Simulation summary

formula & symmetry & system & functional & remark & ionization energy [eV] & measured \\
\hline
Hf$_{2}$ZrPtS$_{8}$ & - & two-dimensional structure & DFT (PBE) & - & 6.31 & - \\
In$_{2}$SeS & No. 160 & two-dimensional structure, layer count 1 & r2SCAN+D3(BJ) & doubtful & 6.56 & - \\
corundum-type In2O3 & R-3c & (0001) surface, 7.2 Å film & DFT-LDA & - & 6.88 & In2O3 (Ia-3): ionisation energy = 8.15 eV \\
Ge$_{2}$SeS & - & two-dimensional structure & r2SCAN meta-GGA & - & 4.30 & - \\